Simulation summary

NaPrW2O8 (C2/m) / r2SCAN shifted to the HSE06 gap / n(589 nm) nearly ⊥ ab 2.04 / refractive index along the b axis at 589 nm 2.06 / index of refraction at 4° to the a-axis for a wavelength of 589 nm 2.09
lutetium(III) telluride (Fddd) / r2SCAN shifted to the HSE06 gap + spin-orbit coupling / refractive index n_a at 589 nm 3.75 / refractive index along the b axis at 589 nm 3.74 / refractive index n in the crystallographic c direction at λ = 589 nm 3.75
C5H11O6P (P-1) / r2SCAN+rVV10 shifted to the HSE06 gap / index of refraction at 42° to the a-axis for a wavelength of 589 nm 1.52 / refractive index at 589 nm at 23° to the c axis 1.53 / n(589 nm) at 32° from the b axis 1.58
Na2Co2MnO6 (C2/m) / r2SCAN+U shifted to the HSE06 gap / index of refraction at 589 nm for light polarized perpendicular to the ab-plane 2.03 / refractive index along the b axis at 589 nm 2.38 / refractive index n_a at 589 nm 2.38
K4La3BiO8 (R-3m) / r2SCAN shifted to the HSE06 gap + spin-orbit coupling / n_o(589 nm) 2.09 / refractive index n in the crystallographic c direction at λ = 589 nm 1.94
Ca2NbMoO6 (P21/c) / r2SCAN+U shifted to the HSE06 gap / index of refraction at 61° to the a-axis for a wavelength of 589 nm 2.57 / refractive index at 589 nm at 26° to the c axis 2.59 / refractive index along the b axis at 589 nm 2.62
Ca3Ga2P4 (Pnnm) / r2SCAN shifted to the HSE06 gap / refractive index n_a at 589 nm 3.12 / refractive index along the b axis at 589 nm 3.39 / refractive index n in the crystallographic c direction at λ = 589 nm 3.35
CuGaCl4 (Pna21) / r2SCAN shifted to the HSE06 gap / refractive index n_a at 589 nm 1.79 / refractive index along the b axis at 589 nm 1.77 / refractive index n in the crystallographic c direction at λ = 589 nm 1.80
KCaLaCl6 (P-31c) / r2SCAN+rVV10 shifted to the HSE06 gap / n_o(589 nm) 1.65 / refractive index n in the crystallographic c direction at λ = 589 nm 1.62
platinum diselenide (Pbca) / r2SCAN+rVV10 shifted to the HSE06 gap / refractive index n_a at 589 nm 4.16 / refractive index along the b axis at 589 nm 4.12 / refractive index n in the crystallographic c direction at λ = 589 nm 3.22
C15H18ClNO2 (P-1) / r2SCAN+rVV10 shifted to the HSE06 gap / n(589 nm) at 32° from the b axis 1.56 / index of refraction at 49° to the a-axis for a wavelength of 589 nm 1.79 / refractive index at 589 nm at 38° to the c axis 1.89
C14H13BrClN3O3 (P-1) / r2SCAN+rVV10 shifted to the HSE06 gap / index of refraction at 25° to the a-axis for a wavelength of 589 nm 1.55 / n(589 nm) at 23° from the b axis 1.99 / refractive index at 589 nm at 35° to the c axis 2.24
davanite (K2TiSi6O15) / r2SCAN shifted to the HSE06 gap / index of refraction at 8° to the a-axis for a wavelength of 589 nm 1.62 / n(589 nm) at 43° from the b axis 1.63 / refractive index at 589 nm at 28° to the c axis 1.65
potassium lead chloride (P21/c) / r2SCAN shifted to the HSE06 gap + spin-orbit coupling / refractive index along the b axis at 589 nm 2.13 / refractive index at 589 nm at 25° to the c axis 2.14 / index of refraction at 25° to the a-axis for a wavelength of 589 nm 2.15
GaRuO4 (P21/c) / r2SCAN shifted to the HSE06 gap / index of refraction at 589 nm approximately perpendicular to the bc-plane 3.29 / refractive index at 589 nm at 8° to the c axis 4.21 / refractive index along the b axis at 589 nm 4.28
Li3SbS3 (Pna21) / r2SCAN shifted to the HSE06 gap / refractive index n_a at 589 nm 2.33 / refractive index along the b axis at 589 nm 2.49 / refractive index n in the crystallographic c direction at λ = 589 nm 2.57
CsNaPtBi2 (Cmcm) / r2SCAN+rVV10 shifted to the HSE06 gap / refractive index n_a at 589 nm 3.21 / refractive index along the b axis at 589 nm 3.53 / refractive index n in the crystallographic c direction at λ = 589 nm 3.72
barium stannate (R-3) / r2SCAN shifted to the HSE06 gap / n_o(589 nm) 1.93 / refractive index n in the crystallographic c direction at λ = 589 nm 1.91; vs observed: BaSnO3 (cubic perovskite, Pm-3m): refractive index 1.94 (single crystal, at 1000 nm), refractive index 2.09 (single crystal, at 600 nm)
BiPaSe4 (P2/m) / r2SCAN+rVV10 shifted to the HSE06 gap / index of refraction at 589 nm approximately perpendicular to the bc-plane 2.88 / refractive index along the b axis at 589 nm 3.57 / refractive index at 589 nm at 3° to the c axis 3.75
YAgHg2F8 (I422) / r2SCAN shifted to the HSE06 gap / n_o(589 nm) 1.69 / refractive index n in the crystallographic c direction at λ = 589 nm 1.70
beryllium sulfide (P-3m1) / r2SCAN+rVV10 shifted to the HSE06 gap / n_o(589 nm) 2.20 / refractive index n in the crystallographic c direction at λ = 589 nm 2.18
K2CuMnBr6 (I4/m) / r2SCAN+U+rVV10 shifted to the HSE06 gap / n_o(589 nm) 2.13 / refractive index n in the crystallographic c direction at λ = 589 nm 1.78
CsK2TlI4 (P2/m) / r2SCAN+rVV10 shifted to the HSE06 gap / index of refraction at 589 nm approximately perpendicular to the bc-plane 1.91 / refractive index along the b axis at 589 nm 1.92 / refractive index at 589 nm at 9° to the c axis 1.94
Rb3Dy2YS6 (C2/m) / r2SCAN+rVV10 shifted to the HSE06 gap / index of refraction at 589 nm for light polarized perpendicular to the ab-plane 2.17 / refractive index n_a at 589 nm 2.28 / refractive index along the b axis at 589 nm 2.28